With PBEsol, we obtain for Zn2SSe [P3m1] a CBM effective mass of 0.13 mₑ.
With AM05, we obtain for rhombohedral BaTiO3 (+2% equibiaxial strain in (0001), other strain components zero) a CBM effective mass of 2.11 mₑ. Experimentally, BaTiO3 (P4mm) has an electron mass of 6.5 m_e (n-type).
With LDA, we obtain for Cu4In3GaO8 [P2/m] (+2% uniaxial strain along [100]) (remark: doubtful: the gap is so narrow that the bands may be inverted) a CBM effective mass of 0.47 mₑ.
With PBEsol, we obtain for TlCl (thallium chloride) [Cmcm] ((100) biaxial strain, ε = +0.5%) (remark: doubtful) a CBM effective mass of 0.29 mₑ. Experiment gives unstrained TlCl (Pm-3m) an electron mass of 0.56 m_e (polaron mass, low temperature, cyclotron resonance).
With rev-vdW-DF2, we obtain for SnGeSe2 [Pmc21] a CBM effective mass of 0.26 mₑ.
With LDA, we obtain for InAlO3 [R3c] a CBM effective mass of 0.29 mₑ.
Calculations on a sheet of GaS (+1.5% biaxial strain in its plane) with LDA yield a CBM effective mass of 0.19 mₑ.
With r2SCAN, we obtain for Mg2Zn2S3Se [P3m1] a CBM effective mass of 0.22 mₑ.